Calculated properties

crystal; symmetry; method; remark; net moment [μB per atom]
Tl5SmTe4; P-1; r²SCAN+rVV10; 4f moments left out; 0.00